Mo self-diffusion along the Σ9 (221)[1-10] symmetric tilt grain boundary in bcc Mo; r²SCAN (remark: this method missed its lab check); migration barrier of the Mo vacancy (along [1-10]) 0.05 eV; migration barrier of the Mo vacancy (along [11-4]) 1.63 eV; migration barrier of the Mo self-interstitial (along [1-10]) 0.70 eV; migration barrier of the Mo self-interstitial (along [11-4]) 1.53 eV
adsorbed CH3CHCH2 on Cu(111); rev-vdW-DF2; shortest bond from adsorbate C to surface Cu 2.30 Å; longest C-H bond length within the adsorbate 1.10 Å; longest C-C bond length within the adsorbate 1.50 Å
Si(111), with one F on each top Si atom, etch step (*Si)3Si• + BCl3(g) → (*Si)3SiCl + BCl2(g) (the dangling bond taking Cl from BCl3), 1.15 nm² cell; transition-state theory on rev-vdW-DF2//r2SCAN+rVV10 (remark: r2SCAN+rVV10 missed its lab check on barriers; semilocal DFT tends to lower or remove radicals' barriers; the products lie above the transition state); log10 of the rate of crossing the barrier in s⁻¹ (from the gas at 1 Torr, per free site, 25 °C) -10.3; log10 of the rate of crossing the barrier in s⁻¹ (from the gas at 1 Torr, per free site, 250 °C) -4.8; log10 of the rate of crossing the barrier in s⁻¹ (from the gas at 1 Torr, per free site, 600 °C) -1.7; log10 of the rate constant of crossing the barrier in s⁻¹ (from the adsorbed state, 25 °C) -3.5; log10 of the rate constant of crossing the barrier in s⁻¹ (from the adsorbed state, 250 °C) 3.5; log10 of the rate constant of crossing the barrier in s⁻¹ (from the adsorbed state, 600 °C) 7.2
Co(O)H + H channel of gas-phase Co(O)H2 dissociation; B2GP-PLYP-D3(BJ)//ωB97X-D3(BJ) (remark: not checked against measurements; the double hybrid and the other functionals disagree; spin-contaminated; a species has a lower, rearranged form; the neutral has a lower form); bond dissociation energy at 0 K 0.14 eV